Simulation summary

- monoclinic Mn4Al5Si3 (Cm, #8): r2SCAN formation energy -0.24 eV per atom
- tetragonal Rh2HfSn (301) (I4/mmm, #139): r2SCAN surface energy σ 1.51 J m⁻²
- rhombohedral Zr16N17 (0001) (R-3m, #166): r2SCAN (remark: on (0001), O nearest to Zr, H to N) ΔE‡_diss(H2O*, r²SCAN) 0.43 eV, r2SCAN activation energy for H2O dissociation from the gas phase 0.04 eV, H2O dissociation TS energy (r2SCAN) 0.04 eV
- cubic Cs2NaGdH6 (Fm-3m, #225): r2SCAN+rVV10 shear modulus 14 GPa, modulus of elasticity in tension 34 GPa
- Hg3Nb13N12 (P-6m2), (0001) surface, slab: large: RPBE O adsorption energy (RPBE) 2.34 eV
- tetragonal LuMn23Co24 (I4/mmm, #139): r2SCAN average volume per atom 11.7 Å^3/atom
- BaGaAlO4 (P63): PBEsol magnetization M 0.00 μB per atom
- tetragonal Nd3Zn2Cl2 (I4/mmm, #139): r2SCAN+rVV10 formation energy -1.19 eV per atom
- tetragonal Be3GePN5 (P-4, #81): r2SCAN magnetization M 0.00 μB per atom
- trigonal TcGaAl (P3212, #153): r2SCAN+rVV10 shear modulus 91 GPa, modulus of elasticity in tension 234 GPa
- orthorhombic LaRu2Si (010) (Cmcm, #63): RPBE (remark: on the La side of (010), next to La and Ru) dissociation barrier of adsorbed N2 (RPBE) 0.83 eV, RPBE energy of the N2 dissociation transition state relative to the gas-phase molecule and clean surface 0.15 eV, DFT-RPBE energy of side-by-side N2 dissociation products -0.99 eV
- orthorhombic NiIr2 (001) (Immm, #71), NSP calculation: r2SCAN electron work function 4.90 eV